Formula & Symmetry & experiment & Theory & Average electron effective mass [m_0] \\
\hline
NaSiP & R3m & - & GGA-PBE & 0.30 \\
cadmium indium selenide (CdIn2Se4) & R-3m & CdIn2Se4 (α, P-42m): electron mass = 0.15 m_e (300 K, thermoelectric power) & r²SCAN & 0.12 \\